compound	symmetry	case	functional	result
Sr4Ca6(O2)(PO4)6	P3	-	r²SCAN	calculated band gap 3.42 eV
CoAsP	Pbca	-	HSE06	calculated least direct gap 1.31 eV; calculated band gap with spin-orbit coupling 1.20 eV
GdV3O6	Pnma	helium interstitial defect (He_i)	r²SCAN	binding energy of one added He atom -0.37 eV; volume that one added He atom takes up 1.2 Å³; change of the cell's net moment with one He atom added 0.00 μB
GaAlSe3	Cc	-	DD-r²SCANH with spin-orbit coupling	calculated band gap 2.44 eV
RbGe2SiP3	Pmc2_1	-	HSEsol	calculated band gap 2.17 eV
MgTa5N6	P63/mmc	(10-10) surface	r²SCAN	work function 4.41 eV
YBi3O6	R3	-	r²SCAN	shear modulus 35 GPa; Young's modulus 89 GPa
CdAs2O6	P-31m	-	HSE06	calculated band gap 4.32 eV
ZrWMo	Imma	(001) surface	PBEsol	surface energy 3.15 J/m2
Ti8C7N	P4_332	-	r²SCAN	volume 10.0 Å³/atom
orthorhombic LaVO3	-	-	r²SCAN	bulk modulus 180 GPa
TiSnB2O3N2(11-23) surface	P312	-	r²SCAN	surface energy 1.29 J/m2
RhCuAl2(221) surface	Cmme	-	r²SCAN+rVV10	work function 4.61 eV
Sc4Ta2C5	P-3m1	-	r²SCAN	energy of formation -0.72 eV/atom
AuGaO2	R-3m	-	r²SCAN	shear modulus 60 GPa; Young's modulus 162 GPa
PbHfN2	P-3m1	-	vdW-DF3-opt2	net moment 0.00 μB/atom
BaLa2Ir2H12Te	C2/m	-	r²SCAN	volume 13.0 Å³/atom
Hf3Ge2Nb2N4	P-6m2	-	r²SCAN	shear modulus 117 GPa; Young's modulus 298 GPa
FrCsS	Pnma	-	rev-vdW-DF2	net moment 0.00 μB/atom
La3IrO6	R-3	-	DD-r²SCANH with spin-orbit coupling	calculated band gap 3.71 eV
NaSrSb	P-62m	-	r²SCAN	energy of formation -1.04 eV/atom
TlCa15ScSi7O32	Pm	-	PBE0	density 3.34 g/cm³
GaZrS3Br	R-3	-	HSE06	calculated least direct gap 1.63 eV
Zr3Al3N	Fd-3m	-	r²SCAN	shear modulus 94 GPa; Young's modulus 232 GPa
CsBaAu2Al(010) surface	Cmcm	-	r²SCAN	work function 1.86 eV
ScMg2BTe	P4/mmm	-	r²SCAN+rVV10	volume 19.6 Å³/atom
In2Se3	R3m	-	the study of doping limits (r²SCAN+rVV10, against HSE06's band edges)	p-type doping limit above the valence-band top 0.34 eV; n-type doping limit below the conduction-band bottom -0.53 eV
ThFe2SiC	Cmcm	-	r²SCAN	shear modulus 90 GPa; Young's modulus 223 GPa
BiScSe3	Pnma	-	r²SCAN+rVV10	density 6.15 g/cm³; energy above competing phases 17 meV/atom; cohesive energy 4.16 eV/atom
Si3SbBr	P3m1	-	HSE06 with spin-orbit coupling	calculated band gap 1.28 eV
TiTaAl2	Pmmn	-	r²SCAN	volume 16.2 Å³/atom
Th3Pt4	R-3	-	r²SCAN	net moment 0.00 μB/atom